Within PBEsol+DMFT at 600 K with a fixed double counting, paramagnetic, orthorhombic Mn2 Ni1 (Pnma, orthorhombic) is found to have a charge gap of the paramagnetic DMFT solution of 0.0 eV, a max. local √⟨m_z²⟩ (DMFT) of 3.68 μ_B and a long-time μ_loc (DMFT) of 3.52 μ_B.

Within r²SCAN, orthorhombic Au1 Ca2 Si2(112) surface (Immm, orthorhombic) is found to have a specific surface energy of 0.78 J/m².

Heusler MgNi₂In was studied in r²SCAN, where its calculated density equals 7.45 g/cm³, its ΔE vs. competing phases equals 16 meV atom⁻¹, its atomisation energy per atom equals 3.53 eV/atom and its DOS at the Fermi level equals 0.57 per eV per atom.

orthorhombic Cu1 P1 S1 (Pbcn, orthorhombic) was studied in HSE, where its calculated lowest direct bandgap equals 1.81 eV.

Within HSE, orthorhombic Co1 O5 Ti2 (Cmcm, orthorhombic) is found to have a largest local moment of 2.56 μ_B, a saturation magnetisation μ_0M_s of 0.00 T and an energy of the lowest non-ferromagnetic order relative to the ferromagnetic state of -12 meV per magnetic atom.

tetragonal F8 Na1 Y1 Zn2 (I422, tetragonal) was studied in HSE, where its calculated VBM–CBM gap equals 7.11 eV.

Within r²SCAN, MnCoCuGe2 (Pmma) is found to have a ΔHf of -0.09 eV/atom.

Within r2SCAN+rVV10, kesterite-type Cu₂ZnSiTe₄ is found to have a K0 of 60 GPa.

Within r²SCAN, La16Ni8O33 (I-4) is found to have a cell volume per atom of 13.3 Å^3/atom.

Within r²SCAN, tetragonal Al1 Mn1 Ni6(113) surface (P4/mmm, tetragonal) is found to have an electron work function of 4.57 eV.

Within an optimally tuned hybrid (PBE-based), tetragonal Al1 Cu1 Te4 Zn2 (I4̄2m, tetragonal) is found to have a tuned short-range Fock exchange fraction α of 34.1 % and a Wannier function spread (tuning orbital) of 3.41 Å².

tetragonal Mn2 Pd9 Y1 (P4/mmm, tetragonal) was studied in r²SCAN, where its calculated density equals 10.23 g/cm³, its ΔE vs. competing phases equals 18 meV atom⁻¹, its atomisation energy per atom equals 4.48 eV/atom and its DOS at the Fermi level equals 0.67 per eV per atom.